HSE06 hybrid DFT gives rhombohedral Cd₂Zn₃SSe₄ (space group R3m, No. 160) ((112̄0) biaxial strain, ε = -4.5%) (remark: without LO-TO splitting) a highest zone-center phonon frequency of 337 cm⁻¹.
DFT (PBEsol) predicts that K2TlCl3 (space group Immm) (remark: without LO-TO splitting) has a highest zone-center phonon frequency of 142 cm⁻¹.